First-principles data

melt-quenched amorphous InGaZnO4 (quench rate 3 K/ps), metal with a share of the trapped electrons at interstitial H (charge -1; with two electrons trapped on metals) by HSE06 on r2SCAN geometries (remark: such values missed their lab check; a learned potential made the glass; some sites may ionize in a larger cell; most sites include a lasting rearrangement of the glass; most sites are probably less stable than at charge +1) => ⁷¹Ga QCC magnitude (C_Q), max. of 10 sites where the metal is Ga 29.2 MHz, site-to-site variation (1σ) in the magnitude of the ⁷¹Ga nuclear quadrupole coupling constant C_Q among 10 gallium sites 6.9 MHz
quartz (SiO2) (P3_221), Sb replacing Si, spin magnetic moments of 1 and 0 μB in charge states 0 and -1, respectively, metastable in charge state 0 by HSE06 + one-dimensional multiphonon theory (remark: such values missed their lab check badly, and real capture can be far faster) => σ_n (direct multiphonon, 300 K, q = 0) 5.2e-21 cm², σ_n (direct multiphonon, 150 K, q = 0) 6e-22 cm², σ_n (direct multiphonon, 450 K, q = 0) 3.8e-20 cm², C_n (300 K, direct multiphonon capture, defect charge q = 0 before capture) 8.7e-14 cm³/s, E_a of the electron capture cross section around 300 K, defect initially in charge state 0 0.11 eV
O vacancy occupied by two H in amorphous In-Zn oxide with In:Zn = 1:2 by HSE06 (relaxed in HSE06) (remark: a learned potential made the glass; not checked against measurements; the RPA puts such levels lower in energy) => standard deviation of the (+2/0) charge transition level over sites 0.17 eV, transition energy E(+2/0), standard deviation over sites, after any downhill jump in each charge state 0.18 eV
a single Ag adatom on one layer of pseudomorphic Ag on Pt(111) by RPBE (remark: the same calculation in r2SCAN+rVV10 missed its lab check on metal adatoms; the added element's arrangement is assumed) => adatom adsorption energy E_ads (gas-phase atom as zero, negative if bound) -1.672 eV
the second transition state in the aqueous cleavage of the Ge-Si bond of Ge(SiH3)(OH)2-SiH3 (a cluster model of SiGe) by HF2⁻, 2 further explicit waters, etchant at 1 mol/L, associative path; at this point: Ge-Si breaks and 2 H transfers by ωB97M-V/SMD//B3LYP-D4 => Wiberg index of the scissile Ge–Si bond to the leaving group 0.12, partial charge on the central Ge from IAO population analysis 1.32 e, leaving-silicon IAO charge -0.27 e
zinc-blende SiGe, B interstitial, an ordered alloy, charge +1, C3v symmetry, local vibrational mode: the 2nd highest of 3 found about its light atoms, mostly of atoms other than the defect's B, in a phonon gap by r2SCAN meta-GGA (remark: the structure may be metastable in r2SCAN; further local modes may be missing) => fraction of the mode's kinetic energy on a Si atom 2.02 Å from the defect's B atom 0.53, fraction of the mode's kinetic energy on a Ge atom 2.15 Å from the defect's B atom 0.11, kinetic energy distribution (KED) fraction for the B atom in the defect 0.05, kinetic energy fraction of the mode localised on the largest contributor of the 3 Ge neighbours at 2.34 Å from the defect B 0.04, squared amplitude of the normalized mass-weighted eigenvector on a Ge atom 2.34 Å from the defect B, 2nd largest of 3 such values 0.04, fraction of the mode's kinetic energy on a Ge atom 2.34 Å from the defect's B atom (3rd largest fraction among 3 such atoms) 0.04
periodic bulk crystal of ZnF2 (P42/mnm), etch reaction ZnF2(s) + 2 H(Me2amd)(g) → Zn(Me2amd)2(g) + 2 HF(g) (Me2amd = N,N'-dimethylacetamidinate) by r2SCAN+rVV10 => total reaction energy per atom removed 2.78 eV
Al3Sc(111) slab with one C atom substituted at the Sc site 2.6 Å below its Al/Sc-terminated surface, C shifts off the site during geometry optimization by rev-vdW-DF2 (remark: this method missed its lab check on pure metals) => E_sub (C from CH4(g) − 2 H2(g), Sc to Sc(s)) 4.12 eV, segregation energy relative to the equivalent site 4.9 Å below the surface (negative if this site is favored) -0.39 eV